Mo3VS6Se2 in Pm / PBE+D3(BJ) / mean distance from the V site to its 6 nearest neighbours 2.383 Å
VW2S4Se2 in Cm / PBE+D3(BJ) / mean distance from the V site to its 6 nearest neighbours 2.353 Å
VScCl8 in P2 / PBE+D3(BJ) / mean distance from the V site to its 6 nearest neighbours 2.288 Å
VTaO5 in P2_1/m, cell parameters taken from TaNbO5 / DFT (PBE) (remark: doubtful) / mean distance from the V site to its 6 nearest neighbours 1.996 Å
V2SSeTe2 in Cm / rVV10 / mean distance from the V site to its 6 nearest neighbours 2.599 Å
PtVS2Se2 in Pm / PBE+D3(BJ) / mean distance from the V site to its 6 nearest neighbours 2.440 Å